DFT results

According to DFT (PBEsol), the tetragonal (P42/nmc) phase of ZrO2 doped with La on 12.5% of cation sites, with 3.12% of the O sites vacant for charge compensation (clamped to the polar phase's (001) plane at -2% biaxial strain, in its own lowest orientation, one quasi-random Zr28La4O62 cell) (remark: the same calculation in r2SCAN+rVV10 missed its lab check) has an energy with respect to the monoclinic-phase film of -61.7 meV per formula unit.
At the r2SCAN with a full core hole level, a hydroxyl's O at interstitial H (charge +1) in amorphous InZnO_x (In/Zn = 1/1) (remark: such values missed their lab check; a learned potential made the glass; some sites aren't minima in HSE06; some sites include a lasting rearrangement of the glass) shows a mean O K-edge leading-edge position at 0.25 Mb for the 6 sites with 1 In and 2 Zn in the first coordination shell (1 eV broadening, calibrated to the experimental ZnO peak position) of 533.49 eV, a photon energy at which the O K-edge absorption cross-section rises to 0.25 Mb (mean of the 4 sites where the absorber is bonded to 3 Zn, 1 eV broadening, calibrated on the experimental ZnO peak) of 533.48 eV, a normalized first moment of the O K-edge absorption spectrum over 528–548 eV (1 eV broadening, calibrated to the measured ZnO peak, 28-site average) of 539.33 eV, a centroid energy Ec of the O K-edge X-ray absorption spectrum (integration window 528–548 eV, 1 eV broadening, measured ZnO peak as energy calibrant, smallest value for 28 sites) of 538.77 eV, an O K-edge absorption centroid (528–548 eV, 1 eV broadening, calibrated to the measured ZnO peak, maximum over 28 sites) of 539.68 eV and a 1σ scatter in the centre of gravity of the oxygen K-edge absorption among 28 sites of 0.23 eV.
According to optB88-vdW//rev-vdW-DF2, the reaction Me-amd* → CH3NC(CH3)NCH2* + H* on Ru(10-15) precovered with 17.7 Si per nm² (1.35 nm² cell, Me-amd: N,N'-dimethylacetamidinate) (remark: not checked against measurements; the surface itself rearranges; the layer rearranges into a lower form than its reference; an adsorbed state may be short-lived; the layer is metastable) has an energy change of the surface reaction, each species adsorbed on its own of -0.48 eV.
At the dielectric-dependent r2SCAN hybrid on r2SCAN geometries level, Ta_Si substitutional defect at a 30° Shockley partial with C core in silicon carbide (F-43m) (Burgers vector 1/6⟨112⟩, line along ⟨110⟩, glide plane (111), core structure: glide set, with its core atoms paired along the line, one defect per 12.3 Å of line) (remark: the same calculation in r2SCAN missed its lab check in Si) shows a defect–dislocation interaction energy at defect charge q = +1, with attraction counted as positive of 0.96 eV.
At the RPBE//rev-vdW-DF2 level, Al(C2H5)3* → Al(C2H5)2* + C2H5* on the (111) face of Al3Sc, Al/Sc-terminated, with 3.4 N(CH3)2 nm⁻² preadsorbed (1.16 nm² cell) (remark: the layer rearranges into a higher form than its reference, and a lower one may exist; the reactant is unbound in this method, so this means little) shows a forward activation barrier from the adsorbed reactant of 2.41 eV.
According to HSE06 hybrid DFT, Si on S's site in Ge4SeS3 (P-1) (an ordered alloy, on the 2i site with 3 Ge neighbours at a mean 2.44 Å) (remark: a charge may not be stable) has a charge-state transition level (+4/+2) referenced to the VBM of 0.11 eV, a charge-state transition level (+4/+2) under the CBM of 1.53 eV, a charge-state transition level (+2/+1) referenced to the VBM of 0.33 eV, a charge-state transition level (+2/+1) under the CBM of 1.31 eV, a charge-state transition level (+1/0) referenced to the VBM of 0.36 eV and a charge-state transition level (+1/0) under the CBM of 1.27 eV.
According to optB88-vdW//rev-vdW-DF2, Mo(PhEt)2 adsorbed on Mo(321) precovered with 9.0 NH per nm² (1.67 nm² cell, PhEt: ethylbenzene) (remark: the same calculation in rev-vdW-DF2 missed its lab check on clean surfaces; the search may have missed a lower arrangement of the layer) has a ΔE_ads (negative for stable adsorption) of -0.90 eV.
According to r2SCAN meta-GGA, an O atom (bonded to 3 In and 1 Zn; 3.48 Å from the defect) at interstitial H (charge -1; as a hydroxyl; nearest metals In at 2.5 Å, Zn at 2.5 Å, In at 2.6 Å, In at 2.7 Å and In at 3.0 Å) in amorphous InZnO_x (In/Zn = 2/1) (remark: such values missed their lab check; a learned potential made the glass; it may ionize in a larger cell; metals trap two of the electrons, and in HSE06 such forms are almost never as stable as charge +1; the sign means little, as η is near 1) has an oxygen-17 quadrupolar coupling C_Q of -2.83 MHz and an electric field gradient asymmetry parameter of 0.96.
According to RPBE, a Si dangling bond (backed by two Si and one O) near the interface of HfSiO4 on Si(001) (0.7 Å into the Si from interface 1, the upper (001) face of Si against HfSiO4, total charge 0, reaction: Si• + H2O → Si-OH + H) (remark: one path at one site in one model; the released atom ends up bonded, not free; more than one step, with one saddle converged; not checked against measurements) has a reverse reaction barrier of 0.78 eV.
At the r2SCAN+rVV10 level, one triplet O2 molecule in amorphous Al3O3N (at one cell's lowest site, centred 2.13 Å from the nearest atom of the undisturbed glass, closest contact O to Al 2.28 Å) (remark: not checked against measurements; a learned potential made the glass; bonds of the glass change; the search can miss sites where the gas takes an electron or reacts; the gas is partly an ion, which semilocal DFT favours) shows a solution energy (relative to the free gas, negative if bound) of 1.29 eV and a zero-point energy correction to the solution energy of 0.06 eV.
At the harmonic transition-state theory on optB88-vdW//rev-vdW-DF2 level, the reaction SiH3CH3* → CH3* + SiH3* on Ru/Si-terminated CsCl-type RuSi(110) precovered with 8.2 CH3 per nm² (0.97 nm² cell) (remark: the same calculation in rev-vdW-DF2 missed its lab check on clean surfaces' barriers; the surface itself rearranges; the layer rearranges into a higher form than its reference, and a lower one may exist; the saddle has no imaginary mode on a rigid slab; the saddle is mainly another motion than the bond's breaking) shows a log10 of the forward rate constant in s⁻¹ at 200 °C of -11.3, a log10 of the forward rate constant in s⁻¹ at 300 °C of -7.2, a log10 of the forward rate constant in s⁻¹ at 400 °C of -4.4 and a log10 of the backward rate constant in site⁻¹ s⁻¹ at 300 °C and unit coverages of 2.7.
According to r2SCAN meta-GGA, a Zn atom (bonded to 4 O; 3.65 Å from the defect) at an O vacancy (charge +2; the missing O was bonded to 1 In, 1 Ga and 1 Zn; nearest metals Ga at 1.8 Å, Zn at 2.1 Å, In at 2.4 Å, Zn at 3.3 Å and In at 3.4 Å) in amorphous multicomponent oxide with In, Ga and Zn cations in a mole ratio of 5:1:3 (remark: not checked against measurements; a learned potential made the glass; without the cell's charged background, about 0.2 eV higher per unit of positive charge; with the core hole its sign may differ) has an initial-state Zn 1s core-level binding energy shift relative to the Zn average in the defect-free film of 0.57 eV and an initial-state Zn 1s core-level shift (CLS) from the same atom's binding energy in the pristine structure of 0.19 eV.
At the RPBE level, O diffusion along the Σ13 (431)[-111] symmetric tilt grain boundary in fcc Cu (remark: the same calculation in r2SCAN missed its lab check) shows a ΔE_seg (reference: most stable solute site in bulk Cu, negative = segregation favored) of -1.05 eV.
At the rev-vdW-DF2 level, Si2H6* → 2 SiH3* on mixed Co/Si-terminated CoSi(100) with 3.4 CO/nm² preadsorbed (1.17 nm² cell) (remark: not checked against measurements; it may split as it lands) shows an energy change of the surface reaction, each species adsorbed on its own of -0.43 eV.
At the HSE06 hybrid DFT level, H_i near the SiO2/Si0.5Ge0.5(001) interface, Si0.5Ge0.5 coherently strained to Si (8.6 Å into the Si0.5Ge0.5 from interface 1, bonded to 1 Ge + 1 Si at charge +1, bonded to 1 Si at charge -1) (remark: one site in one model; one charge is only metastable; includes a wider rearrangement of the stack; this method missed its lab check; includes rebonding) shows a mass-weighted displacement ΔQ between charge states 0 and -1 of 23.4 amu^½ Å.
According to DD-r2SCAN, the indium–aluminum complex (InSi–AlSi) in silicon-I (net spin 0 μB at charge 0 and 1 μB at charge -1) (remark: such values missed their lab check) has a Franck–Condon shift dFC in charge state 0, from the geometry of charge state -1 of 0.16 eV, a Huang-Rhys parameter for charge state 0, from the relaxed geometry of charge state -1 of 8.3, a ħΩ (charge 0, 0/-1 configuration coordinate) of 20 meV, a Franck–Condon shift dFC in charge state -1, from the geometry of charge state 0 of 0.22 eV, a Huang-Rhys parameter for charge state -1, from the relaxed geometry of charge state 0 of 8.5 and a ħΩ (charge -1, 0/-1 configuration coordinate) of 26 meV.
According to r2SCAN+rVV10, the reaction MeOH → OMe* + H* (dissociative adsorption) on bare wurtzite ZnO(10-10) (1.34 nm² cell) has a ZPE shift of the forward reaction barrier, from the adsorbed state of -0.13 eV, a zero-point energy correction to the transition-state energy relative to the separated reactants of -0.07 eV, a zero-point energy correction to the adsorption energy before reaction of 0.06 eV and a ZPE correction to the reaction energy, separated reactants → product of 0.00 eV.
According to r2SCAN+rVV10//rev-vdW-DF2, CH3CH(CH3)CH3 adsorbed on Al-terminated D023-ZrAl3(110) (remark: the same calculation in rev-vdW-DF2 missed its lab check on binding energies) has a ΔG of adsorption at 200 °C and a pressure of 10 Pa, harmonic adsorbate model of 0.74 eV, a ΔG of adsorption at 300 °C and a pressure of 10 Pa, harmonic adsorbate model of 0.95 eV and a ΔG of adsorption at 400 °C and a pressure of 10 Pa, harmonic adsorbate model of 1.16 eV.
At the HSE06 ΔSCF on r2SCAN geometries level, a gold-on-silicon substitution (AuSi) in beta-silicon nitride (charge -3, atom: N with 2 Si at 1.62 Å and 1 Au at 2.46 Å, 2.5 Å from the defect) (remark: such values missed their lab check) shows a N 1s core-level shift relative to the same site in the perfect crystal of -3.74 eV and a ΔEB(N 1s) relative to the perfect-crystal N site average of -4.04 eV.
At the RPBE//rev-vdW-DF2 level, Ni(CH2CHCH2)2* → Ni(CH2CHCH2)(CH2CCH2)* + H* over Ni-terminated δ-Ni2Si(100) (axes b < a < c) in the presence of 4.8 I per nm² (1.05 nm² cell) (remark: the barrier may be too high, as the path starts above the reactants' lowest state; the layer rearranges into a higher form than its reference, and a lower one may exist) shows a transition-state energy relative to the gas-phase reactant of 3.21 eV.
According to HSE06 on r2SCAN geometries, an extra Co atom in borophosphosilicate glass with three B and two P to 14 Si (charge 0, mean over cells) (remark: not checked against measurements; the glass is a bond-switching model) has an energy barrier to migrate 10 Å from the most stable site of 2.35 eV.
According to PBEsol on HSE06 geometries, a hafnium-on-magnesium substitution (HfMg) in rock-salt magnesium oxide (charge 0, spin 1, about C2h symmetry) (remark: another electronic state than HSE06's; not a gapped ground state in this method) has a net spin magnetization summed over all Hf sites of 0.85 electrons, a net spin magnetization summed over all Mg sites of 0.48 electrons and a net spin magnetization summed over all O sites of 0.68 electrons.
According to rev-vdW-DF2, the reaction Hf(NH3)Br4* → Hf(HBr)(NH2)Br3* on Hf/N-terminated HfN(100) (remark: this method puts whole depositions too far uphill) has an energy change of the surface reaction, each species adsorbed on its own of 1.51 eV.
According to rev-vdW-DF2 with HSE06 band edges, a cobalt-on-titanium substitution (CoTi) in PZT 50/50 (R3m) (with the pure elements as reservoirs) (remark: not checked against measurements) has a defect formation enthalpy with the Fermi energy at midgap of 6.62 eV and a q minimizing the formation energy E_f(q) at EF = Eg/2 above the VBM of -1 e.